Simulation summary

amorphous SiO2 surface bearing 4.1 OH groups per nm², bis(cyclopentadienyl)ruthenium adsorbed on a full inhibitor layer of butylphosphonic acid (bound by BuPO3H2 + OH* → PC4H10O3* + H2O; 3.4 per nm²), supercell area 1.45 nm², p_gas = 10 Pa | transition-state theory on r2SCAN+rVV10 (remark: not checked against measurements; one patch of a glass that a learned potential made; the slab has a lower form; with estimated vibrations) | log10 of the equilibrium fractional coverage by the intact molecule, ignoring reactions (250 °C) -5.4
Al2O3 (amorphous, bare surface), MoCl5 adsorbed, supercell area 1.11 nm², p_gas = 10 Pa | transition-state theory on HSE06-D3(BJ)//r2SCAN+rVV10 (remark: not checked against measurements; one patch of a glass that a learned potential made; the adsorbed molecule has a nearly broken bond) | log10 of the equilibrium fractional coverage by the intact molecule, ignoring reactions (250 °C) 0.0
Cu (111), bare, dichlorobis(cyclopentadienyl)hafnium adsorbed on a full inhibitor layer of acetic acid (bound by AcOH → C2H3O2* + ½ H2; 6.7 per nm²), less one molecule per cell,, supercell area 1.48 nm², p_gas = 10 Pa | transition-state theory on optB88-vdW//r2SCAN+rVV10 (remark: not checked against measurements; the inhibitors move aside, over an unknown barrier; with estimated vibrations) | log10 of the equilibrium fractional coverage by the intact molecule, ignoring reactions (250 °C) -7.2
amorphous Si3N4 film surface with NH2 and NH site densities of 4.3 and 4.3 nm⁻², respectively, tetrakis(dimethylamido)titanium adsorbed, supercell area 1.16 nm², p_gas = 10 Pa | transition-state theory on rev-vdW-DF2//r2SCAN+rVV10 (remark: not checked against measurements; one patch of a glass that a learned potential made; the slab has a lower form) | log10 of the equilibrium fractional coverage by the intact molecule, ignoring reactions (250 °C) -7.3
bare TiN(100), MoO2Cl2 adsorbed on a full inhibitor layer of pyrrole (bound by pyrrole → C4H4N* + ½ H2; 3.9 per nm²), 1.78 nm² cell, gas at 10 Pa | transition-state theory on rev-vdW-DF2//r2SCAN+rVV10 (remark: not checked against measurements; the inhibitors move aside, over an unknown barrier; with estimated vibrations) | log10 of the equilibrium fractional coverage by the intact molecule, ignoring reactions (400 °C) -3.4
amorphous Ta2O5 with 4.7 OH per nm², (cyclopentadienyl)tris(dimethylamido)hafnium adsorbed, 1.27 nm² cell, gas at 10 Pa | transition-state theory on rev-vdW-DF2//r2SCAN+rVV10 (remark: not checked against measurements; one patch of a glass that a learned potential made; the slab has a lower form) | log10 of the equilibrium fractional coverage by the intact molecule, ignoring reactions (250 °C) -3.2
bare Ru(0001), HfCl4 adsorbed on a full inhibitor layer of butanal (bound by butanal → C4H7O* + ½ H2; 3.8 per nm²), less one molecule per cell,, 1.57 nm² cell, gas at 10 Pa | transition-state theory on rev-vdW-DF2//r2SCAN+rVV10 (remark: not checked against measurements; the inhibitors move aside, over an unknown barrier; with estimated vibrations) | log10 of the equilibrium fractional coverage by the intact molecule, ignoring reactions (250 °C) 0.0
W (110), bare, tricarbonyl(trimethylenemethane)ruthenium adsorbed on a full inhibitor layer of butanethiol (bound by BuSH → C4H9* + S* + ½ H2; 2.7 per nm²), less one molecule per cell,, supercell area 1.48 nm², p_gas = 10 Pa | transition-state theory on optB88-vdW//r2SCAN+rVV10 (remark: not checked against measurements; the inhibitors move aside, over an unknown barrier; with estimated vibrations) | log10 of the equilibrium fractional coverage by the intact molecule, ignoring reactions (250 °C) 0.0
m-ZrO2(-111) hydroxylated with 4.5 bridging OH nm⁻², H2 adsorbed on a full inhibitor layer of butanethiol (bound by BuSH + OH* → C4H9S* + H2O; 3.0 per nm²), supercell area 1.33 nm², p_gas = 10 Pa | transition-state theory on optB88-vdW//r2SCAN+rVV10 (remark: r2SCAN+rVV10 missed its lab check on layers' densities and losses; the reference surface relaxed to a lower form) | log10 of the equilibrium fractional coverage by the intact molecule, ignoring reactions (250 °C) -9.4
Mo(110) with a (2×1) overlayer of 0.5 ML O in threefold hollow sites, tricarbonyl(2,3-dimethylbutadiene)ruthenium adsorbed, supercell area 1.12 nm², p_gas = 10 Pa | transition-state theory on r2SCAN+rVV10 (remark: not checked against measurements; includes a rearrangement of the surface) | log10 of the equilibrium fractional coverage by the intact molecule, ignoring reactions (250 °C) 0.0
chlorinated m-HfO2(-111) (2.3 terminal Cl/nm², 6.9 bridging Cl/nm²), MoCl5 adsorbed, supercell area 1.31 nm², p_gas = 10 Pa | transition-state theory on HSE06-D3(BJ)//r2SCAN+rVV10 (remark: not checked against measurements; includes the strain of a crowded layer) | log10 of the equilibrium fractional coverage by the intact molecule, ignoring reactions (250 °C) -6.2
Co (0001), bare, HfI4 adsorbed, supercell area 0.84 nm², p_gas = 10 Pa | transition-state theory on rev-vdW-DF2//r2SCAN+rVV10 (remark: this method missed its lab check on desorption) | log10 of the equilibrium fractional coverage by the intact molecule, ignoring reactions (250 °C) 0.0
Cu2O(100) with 5.6 bridging OH per nm² (a model of copper's native oxide), bis(ethylcyclopentadienyl)ruthenium adsorbed on a full inhibitor layer of acetylacetone (enol) (bound by Hacac + OH* → C5H7O2* + H2O; 2.8 per nm²), 1.43 nm² cell, gas at 10 Pa | transition-state theory on r2SCAN+rVV10 (remark: not checked against measurements; with estimated vibrations) | log10 of the equilibrium fractional coverage by the intact molecule, ignoring reactions (250 °C) -9.0